First-principles data

Within r²SCAN + Boltzmann transport with a constant mean free path, Nb$_{7}$P$_{4}$ (space group C2/m) (r2SCAN-relaxed structure, b < c < a) (remark: this method missed its lab check) is found to have a Hall carrier concentration n$_{H}$ at 295 K (from the magnitude of the mean R$_{H}$) of 2.18 ×10²² cm⁻³ and a μ$_{Hall}$/ℓ (T = 295 K, MFP ℓ in nm) of 1.34 cm²/Vs. Si-site Fe in 4H-SiC (space group P6$_{3}$mc) (polytype 4H, Si h-site, defect charge -1, spin 2S = 5, no carrier-phonon scattering, N$_{def}$ = 1×10²⁰ cm⁻³) was studied in r²SCAN + T-matrix and Boltzmann transport (remark: this method missed its lab check on dopants that give free carriers; the defect's scattering is probably a little low; leaves out scattering by the defect's spin or reorientation), where its lattice thermal conductivity perpendicular to the c axis at 300 K equals 238 W/(m·K) and its κ$_{ph}$(300 K) along c equals 210 W/(m·K).